Calculated properties

We ran PBE0-D3(BJ)/SMD//B3LYP-D4 on the aqueous cleavage of the Ge-O bond of Ge(GeH3)3-OH (a cluster model of germanium) by HF2⁻ (3 further explicit waters, etchant at 1 mol/L, associative path) (remark: this method missed its lab check) and found that its G$_{rel}$ of the product complex (25 °C, reference: infinitely separated reactants) is 17.3 kJ mol⁻¹.

We ran LC-ωPBE-D3(BJ)/SMD//B3LYP-D4 on the aqueous cleavage of the B-O bond of B(OH)2-OSi(OH)3 (a cluster model of borosilicate glass) by NH3 (3 further explicit waters, etchant at 1 mol/L, associative path) (remark: this method missed its lab check) and found that its G$_{rel}$ of the product complex (25 °C, reference: infinitely separated reactants) is 13.1 kJ mol⁻¹.

When SnO$_{2}$ etching in water (cluster Sn(OH)$_{3}$-OSn(OH)$_{3}$, Sn-O bond broken by 2 HF) (3 extra explicit H2O, [preassociated etchant] = 1 M, via initial coordination of the entering group to the metal) is calculated with PBE0-D3(BJ)/SMD//B3LYP-D4 (remark: this method missed its lab check; includes the metal's uptake of water; the metal may hold too few waters; forms with a further bridge, which can be much lower, were left out), the G$_{rel}$ of the product complex (25 °C, reference: infinitely separated reactants) is -102.8 kJ mol⁻¹.

We ran ωB97M-V/C-PCM//B3LYP-D4 on HF$_{2}$⁻-induced splitting of In(OH)$_{2}$(H$_{2}$O)-OIn(OH)$_{2}$(H$_{2}$O) (In$_{2}$O$_{3}$ model cluster) at its In–O bond under aqueous conditions (1 M etchant, 3 more waters treated explicitly, bond from the metal to the incoming group forms first) (remark: this method missed its lab check; includes the metal's uptake of water; the metal may hold too few waters; forms with a further bridge, which can be much lower, were left out) and found that its G$_{rel}$ of the product complex (25 °C, reference: infinitely separated reactants) is -78.5 kJ mol⁻¹.

When the aqueous cleavage of the Si-O bond of Si(OH)3-OCH3 (a cluster model of deposited SiO2) by HF (with 3 extra explicit water molecules and 1 M etchant, via an associative route) is calculated with r2SCAN-D4/SMD//B3LYP-D4 (remark: this method missed its lab check), the G$_{rel}$ of the product complex (25 °C, reference: infinitely separated reactants) is -9.7 kJ mol⁻¹.

When aqueous-phase silicon–nitrogen bond scission by F⁻ in silicon oxynitride modeled as the Si(NHSiH$_{3}$)(OSiH$_{3}$)(OH)-NHSiH$_{3}$ cluster (with 3 extra explicit water molecules and 1 M etchant, via an associative route) is calculated with r2SCAN-D4/SMD//B3LYP-D4 (remark: this method missed its lab check), the G$_{rel}$ of the product complex (25 °C, reference: infinitely separated reactants) is -6.1 kJ mol⁻¹.

We ran LC-ωPBE-D3(BJ)/SMD//B3LYP-D4 on the aqueous cleavage of the Si-C bond of SiF3-CH3 (a cluster model of a low-k organosilicate) by F⁻ with NH4⁺ (3 further explicit waters, etchant at 1 mol/L, its parts already together, associative path) (remark: this method missed its lab check) and found that its G$_{rel}$ of the product complex (25 °C, reference: infinitely separated reactants) is -96.9 kJ mol⁻¹.

We ran LC-ωPBE-D3(BJ)/SMD//B3LYP-D4 on HF-induced splitting of In(OH)$_{2}$(H$_{2}$O)-PH$_{2}$ (InP model cluster) at its In–P bond under aqueous conditions (no further explicit waters, etchant at 1 mol/L, a path on which the metal first binds the new group) (remark: this method missed its lab check; includes the metal's uptake of water; the metal may hold too few waters) and found that its G$_{rel}$ of the product complex (25 °C, reference: infinitely separated reactants) is -3.5 kJ mol⁻¹.

When the aqueous-phase H$_{3}$O⁺-promoted hydrolysis of the Si–N linkage in a Si(NHSiH$_{3}$)(OSiH$_{3}$)(OH)-NHSiH$_{3}$ cluster representing silicon oxynitride (with 3 extra explicit water molecules and 1 M etchant, via an associative route) is calculated with LC-ωPBE-D3(BJ)/SMD//B3LYP-D4 (remark: this method missed its lab check), the G$_{rel}$ of the product complex (25 °C, reference: infinitely separated reactants) is -21.4 kJ mol⁻¹.

We ran PBE0-D3(BJ)/SMD//B3LYP-D4 on the aqueous cleavage of the Si-Si bond of SiH2-SiH2 in the ring SiH2(SiH2)3 (a cluster model of amorphous silicon) by HF (with 3 extra explicit water molecules and 1 M etchant, via an associative route) (remark: this method missed its lab check) and found that its G$_{rel}$ of the product complex (25 °C, reference: infinitely separated reactants) is -73.1 kJ mol⁻¹.

When the aqueous cleavage of the Si-N bond of Si(NH2)3-NHCH3 (a cluster model of SiCN) by water (helped by H3PO4) (3 further explicit waters, etchant at 1 mol/L, associative path) is calculated with PBE0-D3(BJ)/SMD//B3LYP-D4 (remark: this method missed its lab check), the G$_{rel}$ of the product complex (25 °C, reference: infinitely separated reactants) is -146.3 kJ mol⁻¹.

We ran LC-ωPBE-D3(BJ)/SMD//B3LYP-D4 on the aqueous cleavage of the Si-N bond of Si(NH2)2F-NHSiH3 (a cluster model of silicon nitride) by acetic acid (with 3 extra explicit water molecules and 1 M etchant, via an associative route) (remark: this method missed its lab check) and found that its G$_{rel}$ of the product complex (25 °C, reference: infinitely separated reactants) is -39.8 kJ mol⁻¹.

We ran r2SCAN-D4/SMD//B3LYP-D4 on OH⁻-induced splitting of SiH$_{3}$-SnH$_{3}$ (SiGeSn model cluster) at its Si–Sn bond under aqueous conditions (with 3 extra explicit water molecules and 1 M etchant, via an associative route) (remark: this method missed its lab check; a structure keeps a stray imaginary mode) and found that its G$_{rel}$ of the product complex (25 °C, reference: infinitely separated reactants) is -55.0 kJ mol⁻¹.

We ran ωB97M-V/SMD//B3LYP-D4 on the aqueous cleavage of the Si-N bond of SiF3-N(SiH3)2 (a cluster model of silicon nitride) by H3PO4 (3 further explicit waters, etchant at 1 mol/L, associative path) (remark: this method missed its lab check) and found that its G$_{rel}$ of the product complex (25 °C, reference: infinitely separated reactants) is -11.8 kJ mol⁻¹.

When the aqueous scission of the silicon–oxygen bond in Si(OSiH$_{3}$)$_{2}$(OH)-OSiH$_{3}$ (a molecular model for SiO$_{2}$) by H$_{3}$PO$_{4}$ in the presence of H$_{3}$O⁺ (associative route in 1 M pre-associated etchant with 3 extra explicit solvent waters) is calculated with r2SCAN-D4/SMD//B3LYP-D4 (remark: this method missed its lab check), the G$_{rel}$ of the product complex (25 °C, reference: infinitely separated reactants) is 29.8 kJ mol⁻¹.

We ran ωB97M-V/C-PCM//B3LYP-D4 on the aqueous cleavage of the Si-N bond of Si(NH2)-NH at a corner of the cage Si4(NH)6, whose other corners bear H (a cluster model of silicon nitride) by F⁻ (3 further explicit waters, etchant at 1 mol/L, associative path) (remark: this method missed its lab check) and found that its G$_{rel}$ of the product complex (25 °C, reference: infinitely separated reactants) is -17.7 kJ mol⁻¹.